formula & system & method & remark & result \\
\hline
MeOH adsorbed on bare θ-TaN(0001), ending in Ta & not dissociated, surface concentration 1.12E14 cm-2 & RPBE & the same calculation in r2SCAN+rVV10 missed its lab check; the surface is metastable, as it has a lower form; at best metastable, as a reacted form is lower in r2SCAN+rVV10 & adsorption energy (negative if bound) -0.44 eV \\
layered hexagonal AlN alloyed with Sc (50% of the cation sublattice), flat layers imposed & epitaxial constraint: wurtzite-phase (0001), biaxial strain +2%, single quasirandom configuration, Al24Sc24N48 & r2SCAN meta-GGA & not checked against measurements & lattice constant a 3.444 Å; lattice constant c 4.410 Å \\
amorphous indium-zinc oxide (1:3 In:Zn) & O atom (bonded to 2 In and 2 Zn; 2.63 Å from the defect) at an O vacancy (charge +2; the missing O was bonded to 4 In; nearest metals In at 2.2 Å, In at 2.5 Å, In at 2.6 Å, In at 2.6 Å and Zn at 2.9 Å) & LAK on r²SCAN geometries & such values missed their lab check; a learned potential made the glass & quadrupole coupling C_Q of ¹⁷O 3.68 MHz \\
second intermediate in the aqueous cleavage of the Ga-N bond of Ga(OH)2(H2O)-NHGa(OH)2(H2O) (a cluster model of GaN) by two HF & 3 further explicit waters, etchant at 1 mol/L, its parts already together, a path on which the metal first binds the new group; at this point: with the bond whole and a new group other than water on the metal & B3LYP-D4/C-PCM & - & Ga-N distance (bond to the leaving group) 2.037 Å \\